We ran HSE12+SOC on HfPtNiZn (space group F4̄3m, #216) and found that its lowest q = 0 optical phonon frequency ν_opt (minus sign if imaginary) is 101.8 cm⁻¹.
We ran rev-vdW-DF2 on Mo3S4SeTe (space group Cm) and found that its theoretical band-gap energy is 0.8 eV.
We ran hybrid DFT (HSE06) on AgCuZnGeTe₄ (space group I4̄, #82) and found that its C44 is 27.96 GPa, its Poisson's ratio (Voigt–Reuss–Hill average) is 0.308, its polycrystalline longitudinal sound velocity is 3.587 km s⁻¹, its transverse wave speed c_T in a polycrystalline solid is 1.887 km s⁻¹ and its Debye temperature from elastic constants is 204.2 K.
We ran PET-OMAD-S (machine-learned potential) on TaWTiC3 (space group R3) (remark: without LO-TO splitting) and found that its highest optical phonon frequency at Γ is 584 cm⁻¹.